Computed values

With r2SCAN meta-GGA, we obtain for LaTiTeO6 [P312] a PDOS(E<sub>F</sub>) of lanthanum 5d orbitals per eV per atom of La of 0.070, a PDOS(E<sub>F</sub>) of lanthanum 4f orbitals per eV per atom of La of 0.021, a PDOS(E<sub>F</sub>) of titanium 3d orbitals per eV per atom of Ti of 0.45, a PDOS(E<sub>F</sub>) of tellurium 5s orbitals per eV per atom of Te of 0.38, a PDOS(E<sub>F</sub>) of tellurium 5p orbitals per eV per atom of Te of 0.004 and a PDOS(E<sub>F</sub>) of oxygen 2p orbitals per eV per atom of O of 0.099.
With r2SCAN meta-GGA, we obtain for Sc5TiNi6 [Immm] a PDOS(E<sub>F</sub>) of scandium 3d orbitals per eV per atom of Sc of 0.63, a PDOS(E<sub>F</sub>) of titanium 3d orbitals per eV per atom of Ti of 0.93 and a PDOS(E<sub>F</sub>) of nickel 3d orbitals per eV per atom of Ni of 0.49.
Calculations on SrYNiTe3 [C2/m] with r2SCAN+rVV10 yield a PDOS(E<sub>F</sub>) of strontium 4d orbitals per eV per atom of Sr of 0.036, a PDOS(E<sub>F</sub>) of yttrium 4d orbitals per eV per atom of Y of 0.14, a PDOS(E<sub>F</sub>) of nickel 3d orbitals per eV per atom of Ni of 1.04, a PDOS(E<sub>F</sub>) of tellurium 5s orbitals per eV per atom of Te of 0.003 and a PDOS(E<sub>F</sub>) of tellurium 5p orbitals per eV per atom of Te of 0.10.
With r2SCAN meta-GGA, we obtain for orthorhombic Pt-Cu-Zn compound Pt<sub>2</sub>Cu<sub>5</sub>Zn [Pbam, No. 55] a PDOS(E<sub>F</sub>) of platinum 5d orbitals per eV per atom of Pt of 0.17, a PDOS(E<sub>F</sub>) of copper 3d orbitals per eV per atom of Cu of 0.078 and a PDOS(E<sub>F</sub>) of zinc 3d orbitals per eV per atom of Zn of 0.005.
With r2SCAN meta-GGA, we obtain for SrCa2Cu2Ge2 [R-3m] a PDOS(E<sub>F</sub>) of strontium 4d orbitals per eV per atom of Sr of 0.29, a PDOS(E<sub>F</sub>) of calcium 3d orbitals per eV per atom of Ca of 0.45, a PDOS(E<sub>F</sub>) of copper 3d orbitals per eV per atom of Cu of 0.085, a PDOS(E<sub>F</sub>) of germanium 4s orbitals per eV per atom of Ge of 0.005 and a PDOS(E<sub>F</sub>) of germanium 4p orbitals per eV per atom of Ge of 0.24.
Calculations on tetragonal Mn-Fe-Rh compound Mn<sub>3</sub>FeRh<sub>12</sub> [P4/mmm, No. 123] with r2SCAN meta-GGA yield a PDOS(E<sub>F</sub>) of manganese 3d orbitals per eV per atom of Mn of 0.49, a PDOS(E<sub>F</sub>) of iron 3d orbitals per eV per atom of Fe of 0.35 and a PDOS(E<sub>F</sub>) of rhodium 4d orbitals per eV per atom of Rh of 1.00.
Calculations on orthorhombic iron boride (FeB<sub>2</sub>) [Pmmn, No. 59] with r2SCAN meta-GGA yield a PDOS(E<sub>F</sub>) of iron 3d orbitals per eV per atom of Fe of 0.38 and a PDOS(E<sub>F</sub>) of boron 2p orbitals per eV per atom of B of 0.069.
Calculations on orthorhombic Hf-Ti-Zn-In compound HfTiZn<sub>2</sub>In [Amm2, No. 38] with r2SCAN meta-GGA yield a PDOS(E<sub>F</sub>) of hafnium 5d orbitals per eV per atom of Hf of 0.75, a PDOS(E<sub>F</sub>) of titanium 3d orbitals per eV per atom of Ti of 1.13, a PDOS(E<sub>F</sub>) of zinc 3d orbitals per eV per atom of Zn of 0.016, a PDOS(E<sub>F</sub>) of indium 5s orbitals per eV per atom of In of 0.010 and a PDOS(E<sub>F</sub>) of indium 5p orbitals per eV per atom of In of 0.15.
With r2SCAN meta-GGA, we obtain for Cu2ZnInSe4 [I-42m] a PDOS(E<sub>F</sub>) of copper 3d orbitals per eV per atom of Cu of 0.83, a PDOS(E<sub>F</sub>) of zinc 3d orbitals per eV per atom of Zn of 0.024, a PDOS(E<sub>F</sub>) of indium 5s orbitals per eV per atom of In of 0.007, a PDOS(E<sub>F</sub>) of indium 5p orbitals per eV per atom of In of 0.036 and a PDOS(E<sub>F</sub>) of selenium 4p orbitals per eV per atom of Se of 0.60.
With r2SCAN meta-GGA, we obtain for orthorhombic Sc-Ta-Co compound Sc<sub>3</sub>TaCo<sub>4</sub> [Pmmm, No. 47] a PDOS(E<sub>F</sub>) of scandium 3d orbitals per eV per atom of Sc of 0.25, a PDOS(E<sub>F</sub>) of tantalum 5d orbitals per eV per atom of Ta of 0.43 and a PDOS(E<sub>F</sub>) of cobalt 3d orbitals per eV per atom of Co of 0.13.
With r2SCAN meta-GGA, we obtain for LaIrAl [Pnma] a PDOS(E<sub>F</sub>) of lanthanum 5d orbitals per eV per atom of La of 0.68, a PDOS(E<sub>F</sub>) of lanthanum 4f orbitals per eV per atom of La of 0.077, a PDOS(E<sub>F</sub>) of iridium 5d orbitals per eV per atom of Ir of 0.32 and a PDOS(E<sub>F</sub>) of aluminum 3p orbitals per eV per atom of Al of 0.45.
Calculations on LaAgPb [P63mc] with r2SCAN meta-GGA yield a PDOS(E<sub>F</sub>) of lanthanum 5d orbitals per eV per atom of La of 0.15, a PDOS(E<sub>F</sub>) of lanthanum 4f orbitals per eV per atom of La of 0.011, a PDOS(E<sub>F</sub>) of silver 4d orbitals per eV per atom of Ag of 0.010, a PDOS(E<sub>F</sub>) of lead 6s orbitals per eV per atom of Pb of 0.001 and a PDOS(E<sub>F</sub>) of lead 6p orbitals per eV per atom of Pb of 0.038.